DFT results

When wurtzite-type AlN with zinc substituted on 12.5% and tungsten on 4.17% of the cation sites (σ = 0, single SQS configuration, Al₄₀Zn₆W₂N₄₈) is calculated with LDA, the static dielectric tensor component ε11 = ε22 at constant strain (3 ∥ c) is 9.35 and the static relative permittivity εr along c at constant strain is 11.75. When Mg on Ga's site at the As core of the Lomer edge dislocation in GaAs (F-43m) (Burgers vector 1/2⟨110⟩, line along ⟨110⟩, glide plane (001), core structure: 5/7 ring, one defect per 16.0 Å of line) is calculated with r²SCAN (remark: this method missed its lab check in Si; the clean dislocation would itself be charged; includes the potential of a charged line, which depends on the cell; the crystal between the cell's cores is strongly sheared), the segregation energy to the dislocation for charge state -1, sign chosen so that positive means attraction is 1.23 eV. When bis(cyclopentadienyl)ruthenium adsorbed on a full inhibitor layer of ethanol (bound by EtOH → C2H5O* + ½ H2; 4.7 per nm²) on clean (111) facet of Cu (cell footprint 1.48 nm², gas pressure set to 10 Pa) is calculated with transition-state theory on r2SCAN+rVV10 (remark: not checked against measurements; the inhibitors move aside, over an unknown barrier; with estimated vibrations), the log10(equilibrium coverage) of the molecularly adsorbed species at 250 °C, as a fraction of sites and with reactions neglected is -7.9. When the reaction CCCHO* → HCO* + C2* on Mo(110) is calculated with harmonic transition-state theory on r2SCAN+rVV10//rev-vdW-DF2 (remark: the same calculation in rev-vdW-DF2 missed its lab check on barriers), the log10 k_fwd (s⁻¹) at 200 °C is 5.5, the log10 k_fwd (s⁻¹) at 300 °C is 6.9, the log10 k_fwd (s⁻¹) at 400 °C is 7.9 and the log10 of the reverse reaction rate per site in s⁻¹ at unit coverages and 300 °C is 1.3.